Q: What does RPBE//r²SCAN+rVV10 give for the reaction O-InMe2* + H2Se → O-InMe(SeH)* + CH4 (co-reactant's ligand exchange; following O-H* + InMe3 → O-InMe2* + CH4; the grafted In is bonded to one O and one OH of the surface) on α-cristobalite SiO$_2$(101) slab with 4.9 single Si–OH groups per square nanometer of surface (simulation cell of area 1.63 nm²) (remark: r2SCAN+rVV10 missed its lab check on barriers)?
A: The activation barrier (from the adsorbed state) is 0.84 eV, the transition-state energy (relative to the separated reactants) is 0.75 eV and the reverse barrier (from the adsorbed products) is 1.98 eV.

Q: What does HSE06-D3(BJ)//r²SCAN+rVV10 give for the etch step Cl2(g) → Cl (held as an anion, near the surface but with no covalent bond to it) + Cl (on the site's own Si and its neighbour Ge), with the surface's Si-Ge parted (the first reaction of Cl2 near the Si-Ge back bond of (*Ge)2(*GeCl)SiCl; Ge in place of three of the site's Si neighbours) on (2×1) Si(100) with one chlorine atom chemisorbed on each atom of the surface dimers (in-plane cell area of 1.18 nm²) (remark: r2SCAN+rVV10 missed its lab check on barriers; another bond may react more easily)?
A: The activation barrier (from the adsorbed state) is 0.77 eV, the transition-state energy (relative to the separated reactants) is 0.56 eV, the reverse barrier is 0.47 eV and the overall barrier (largest rise from any state to a later one) is 0.77 eV.

Q: What does HSE06-D3(BJ)//r²SCAN+rVV10 give for the reaction Ge-H* + AlCl3 → Ge-Cl* + AlHCl2 (ligand's swap with surface hydrogen) on dimerized Ge(100)-(2×1), θ(H) = 1 ML, one H on every dimer atom (surface supercell of 1.28 nm²) (remark: not checked against measurements)?
A: The activation barrier (from the adsorbed state) is 0.81 eV, the transition-state energy (relative to the separated reactants) is -0.24 eV, the reverse barrier (from the adsorbed products) is 0.35 eV and the overall barrier (largest rise from any state to a later one, desorption included) is 1.70 eV.

Task: estimate the r²SCAN+rVV10 result for the reaction W(CO)6 → W(CO)5* + CO* (dissociative adsorption) on bare Au(111) (1.16 nm² cell) (remark: this method missed its lab check on barriers; a barrierless path may exist).
Answer: activation barrier (from the adsorbed state) 0.64 eV, transition-state energy (relative to the separated reactants) 0.13 eV, reverse barrier 0.97 eV and overall barrier (largest rise from any state to a later one) 0.64 eV

Q: What does RPBE//r²SCAN+rVV10 give for the etch step (*N)2(*NH)Si(NH2) + HF(g) + NH3(g) → (*N)2SiF(NH2)···*NH2 + NH3(g) (HF adding across the Si-N back bond (to *NH), with NH3 as the proton's relay) on amorphous Si$_3$N$_4$ slab bearing 4.3 NH$_2$ and 4.3 NH per square nanometer of surface (the Si initially bonded to N (1.71, 1.71, 1.81, 1.85 Å), simulation cell of 1.16 nm²) (remark: r2SCAN+rVV10 missed its lab check on barriers; a higher saddle may lie on the way; a lower path may exist; its edge-sharing tetrahedra may be unusually reactive; one patch of a glass that a learned potential made; one site of one small amorphous model; other bonds change too; the saddle covers only a later part of the step; the surface is metastable, as it has a lower form)?
A: The activation barrier (from the adsorbed state) is 1.03 eV and the transition-state energy (relative to the separated reactants) is 0.34 eV.

Q: What does rev-vdW-DF2//r²SCAN+rVV10 give for the reaction Ru(dmbd)(CO)3 → Ru(dmbd)(CO)2* + CO (neutral ligand's displacement; dmbd = 2,3-dimethylbutadiene) on hydroxylated monoclinic HfO$_2$($\bar{1}$11) with 2.3×10¹⁴ cm⁻² terminal and 2.3×10¹⁴ cm⁻² bridging OH groups (surface supercell of 1.31 nm²) (remark: not checked against measurements; the barrier may be largely the molecule's release from another site)?
A: The activation barrier (from the adsorbed state) is 1.54 eV, the transition-state energy (relative to the separated reactants) is 0.76 eV, the reverse barrier (from the adsorbed products) is 0.47 eV and the overall barrier (largest rise from any state to a later one, desorption included) is 1.54 eV.

Task: estimate the r²SCAN+rVV10 result for the reaction Ga(C2H5)3(g) + H* → Ga(C2H5)2* + C2H6(g) (exchange with a surface group; the molecule's C atom bonds to the surface group's H atom, and the rest of the molecule stays on the surface) at a surface P atom on H-covered GaP(001)-2×2 (one H on each dimer, 1.18 nm² cell) (remark: not checked against measurements).
Answer: activation barrier (from the adsorbed state) 0.84 eV, transition-state energy (relative to the separated reactants) -0.37 eV and reverse barrier (from the adsorbed products) 1.12 eV

Task: estimate the rev-vdW-DF2//r²SCAN+rVV10 result for the reaction SnH3* → SnH2* + H* (decomposition of an adsorbed fragment; the group's H moves to a surface Si atom that is three or more bonds from its site, and its Sn atom bonds to a surface Si atom that is two bonds from its site) at the two atoms of one dimer (Si-SnH3 and Si-H) on otherwise clean Si$_{0.5}$Ge$_{0.5}$(001)-(2×1) coherently strained to Si (−2.0% strain) (surface supercell of 2.36 nm²) (remark: r2SCAN+rVV10 missed its lab check on barriers; a state with two lone dangling bonds may have a lower, spin-polarized form; one random arrangement of the alloy).
Answer: activation barrier 0.27 eV and reverse barrier 1.05 eV

Q: What does rev-vdW-DF2//r²SCAN+rVV10 give for the reaction Et* → CH2=CH2* + H* (ligand's decomposition on a metal; following C2H6 → Et* + H) on clean Al(111) (surface supercell of 1.10 nm²)?
A: The activation barrier is 1.45 eV and the reverse barrier is 0.27 eV.

Task: estimate the RPBE//r²SCAN+rVV10 result for the reaction Zn(C2H5)2(g) + NH2* → NH(ZnC2H5)* + C2H6(g) (exchange with a surface group; the two bonds swap partners) at a surface Al atom on otherwise clean AlN(10-10) (a neighbouring N bears H, 1.23 nm² cell) (remark: not checked against measurements; a barrierless path may exist; a higher saddle may lie on the way; a lower path may exist; the saddle covers only a later part of the step).
Answer: activation barrier (from the start of the path) 1.04 eV, transition-state energy (relative to the separated reactants) -0.18 eV and overall barrier (largest rise from any state to a later one, desorption included) 1.04 eV

Q: What does RPBE//r²SCAN+rVV10 give for the ligand transfer F* + Hhfac → hfac* + HF, which hands hfac to a top Zr atom (originally bonded to 6 F) on β-ZrF$_4$ ($\bar{1}$11) surface (cell area 1.80 nm²) (remark: r2SCAN+rVV10 missed its lab check on barriers; the barrier may be largely the molecule's release from another site)?
A: The activation barrier (from the adsorbed state) is 0.88 eV, the transition-state energy (relative to the separated reactants) is 1.18 eV, the reverse barrier (from the adsorbed products) is 0.07 eV and the overall barrier (largest rise from any state to a later one, desorption included) is 1.18 eV.

Q: What does r²SCAN+rVV10 give for the reaction O-H* + Cu(hfac)2 → O-Cu(hfac)* + Hhfac (first ligand exchange) on α-Al$_2$O$_3$(0001), hydroxylated, 15.3 bridging OH groups/nm² (surface supercell of 1.37 nm²) (remark: this method missed its lab check on barriers; crowded by its periodic images)?
A: The activation barrier (from the adsorbed state) is 1.27 eV, the transition-state energy (relative to the separated reactants) is -0.74 eV and the reverse barrier (from the adsorbed products) is 0.12 eV.

Q: What does rev-vdW-DF2//r²SCAN+rVV10 give for the reaction Cl* + H* → HCl(g) (recombinative desorption) at two top atoms that face each other across a trough (Ge-Cl and Sn-H) on Ge(110) surface with its remaining dangling bonds terminated by H (surface supercell of 1.36 nm²) (remark: r2SCAN+rVV10 missed its lab check on barriers; no saddle was found)?
A: The activation barrier is 1.61 eV.